Computed values

Calculations on Sc3Pd12Sb (P4/mmm, tetragonal) with r2SCAN yield a Sc 3d partial density of states at the Fermi level per eV per Sc atom of 0.27, a Pd 4d partial density of states at the Fermi level per eV per Pd atom of 0.27, a Sb 5s partial density of states at the Fermi level per eV per Sb atom of 0.017 and a Sb 5p partial density of states at the Fermi level per eV per Sb atom of 0.32. With r2SCAN, we obtain for Rh2In3 (P-3m1, trigonal) an ε_2^inter(0.5 eV) of 52, an ε_2^inter(0.75 eV) of 24, an ε_2^inter(1 eV) of 9.7, an ε_2^inter(1.25 eV) of 11, an ε_2^inter(1.5 eV) of 15 and an ε_2^inter(2 eV) of 12. Calculations on BaMoOF4 (Pbcm, orthorhombic) with r2SCAN+U yield a magnitude of the Mo quadrupole coupling constant of 4.26 MHz, a highest ν_NQR(Mo) of 1.17 MHz, an EFG V_zz (O) of -2.70 ×10²¹ V/m², an electric field gradient asymmetry η at the oxygen nucleus of 0.76, a magnitude of the O quadrupole coupling constant of 1.67 MHz and a highest ν_NQR(O) of 0.459 MHz. With r2SCAN, we obtain for LiPaGeS4 (Imma, orthorhombic) a conduction-band effective mass of 6.80 m_0. With r2SCAN, we obtain for BaSrSi (Pnma, orthorhombic) an energy separation between the two highest valence bands of 0.00 eV. Calculations on Y4Ir13Si9 (Pmmn, orthorhombic) with r2SCAN yield a C44 of 94.2 GPa, a C55 of 92.8 GPa and a C66 of 107 GPa. With r2SCAN+rVV10, we obtain for K2Na2US4 (C2/m, monoclinic) a d_NN(U–S) of 2.69 Å, a d_NN(Na–S) of 2.70 Å and a d_NN(K–S) of 3.11 Å. Calculations on CaRhSbO6 (P-31c, trigonal) with r2SCAN yield an E_f of -1.66 eV atom⁻¹. Calculations on Rh5In4Sn (P4/mmm, tetragonal) with r2SCAN yield an ε_2^inter(0.5 eV) of 33, an ε_2^inter(0.75 eV) of 18, an ε_2^inter(1 eV) of 17, an ε_2^inter(1.25 eV) of 15, an ε_2^inter(1.5 eV) of 14 and an ε_2^inter(2 eV) of 14. With r2SCAN, we obtain for L12 Mn3Ir (Pm-3m) a Mn 3d partial density of states at the Fermi level per eV per Mn atom of 0.32 and an Ir 5d partial density of states at the Fermi level per eV per Ir atom of 0.23. With r2SCAN+U, we obtain for Ba3YFe2O9 (P-3m1) a shear modulus of 73.8 GPa, a Young's modulus of 186 GPa, a negative ratio of transverse to axial strain of 0.26, a theoretical density of 6.21 g/cc, a bulk modulus of elasticity of 129 GPa and a universal anisotropic index of 0.16. With r2SCAN+rVV10, we obtain for Cs2BaThS4 (P2/m, monoclinic) an occupied Th 5f band centre relative to the VBM of -0.79 eV, a S 3p orbital occupancy per atom of 5.1 and an occupied S 3p band centre relative to the VBM of -1.11 eV. Calculations on Sr2Ir2Al3 (C2/m, monoclinic) with r2SCAN yield an unscreened plasma energy of the conduction electrons of 3.21 eV, a smallest principal value of unscreened ħω_p of 2.12 eV, a ħω of the lowest plasmon of 13.81 eV, a localized surface plasmon resonance quality factor −ε_1/ε_2 at 633 nm of 0.32, a fraction of incident sunlight absorbed by an opaque specimen of 45 % and a daylight transmittance of a 10 nm film of 41 %. Calculations on LuNiOsSi2 (I-4m2) with r2SCAN yield a mean Lu Bader volume of 13.9 Å³, a mean Ni Bader volume of 13.0 Å³, a mean Os Bader volume of 22.7 Å³ and a mean Si Bader volume of 13.3 Å³. Calculations on CoPt15Zn4 (P4/mmm, tetragonal) with r2SCAN yield a density of electronic states at ε_F of 0.83 per eV per atom. Calculations on YZrTaN3 (P21/m) with r2SCAN yield a CIELAB lightness L* of 63, a CIE a* of 1, a CIELAB b* (+ yellow, − blue) of 3 and a C* (CIELAB color) of 3.